Calculated properties

Calculations on Cl substituting for Al at the metastable form of the Σ5 (310)[001] symmetric tilt grain boundary in θ-CuAl2 (most stable site, one solute atom per 0.91 nm²) with r2SCAN (remark: a lower structure may exist) yield a distance from the Cl solute to the nearest Al atom of 2.35 Å, a distance from the Cl solute to the nearest Cu atom of 3.24 Å, a net Bader charge of the Cl solute of -1.03 e and a volume of the Voronoi polyhedron around the Cl solute of 21.5 Å^3.
With r2SCAN, we obtain for Cl substituting for Al at the coincidence interface of Al-terminated θ-CuAl2(001) with O-terminated α-quartz SiO2(0001) (most stable site, one solute atom per 1.08 nm², matched at 3:5 surface cells, rotated by 15°, SiO2 strained by 3.5% and -0.4%) (remark: an idealized interface, with no sites tried inside the SiO2; the partner has distorted) a distance from the Cl solute to the nearest Al atom of 2.27 Å, a distance from the Cl solute to the nearest O atom of 2.85 Å, a net Bader charge of the Cl solute of -0.90 e and a volume of the Voronoi polyhedron around the Cl solute of 21.5 Å^3.